Calculated properties

the indium aluminum nitride In2AlN3 (C2/c, No. 15) was studied in MACE-MPA-0 (machine-learned potential), where its E_f equals -0.13 eV per atom. intermetallic Au2CuSn3 (P-3m1, No. 164) (under uniaxial strain of +2% in the [1-100] direction, other dimensions fixed) was studied in DFT (PBE), where its DOS within ~0.4 eV of E_F equals 0.346 states/eV per atom. intermetallic Mn3Fe9Co4 (Pmmm, No. 47) (-0.75% uniaxial deformation along [001]) was studied in DFT (PBE), where its maximum distance from Co to its first-shell neighbors equals 2.459 Å and its average Poisson strain equals 0.275 %. Within DFT (PBE), MoWSiN (Pmm2, No. 25) (+3% uniaxial deformation along [010]) is found to have a DOS within ~0.2 eV of E_F of 0.401 states/eV per atom, a Fermi velocity averaged over the Fermi surface of 3.889 10⁵ m/s, a strain energy of 9.257 meV per atom and a tension-positive uniaxial stress of 7.657 GPa.